DFT results

otherwise Cl-covered Si(001)-2×1, reaction GeH3C4H9(g) → GeH2C4H9* + H* (dissociative adsorption) at the two atoms of one dimer (bare Si and bare Si), 2.36 nm² cell; r2SCAN+rVV10; Ge-Si distance at the transition state (a bond that the reaction forms): 3.15 Å; H-Si distance at the transition state (a bond that the reaction forms): 1.58 Å; Ge-H distance at the transition state (a bond that the reaction breaks): 1.86 Å; lower bound on the transition state's imaginary frequency: 71 cm-1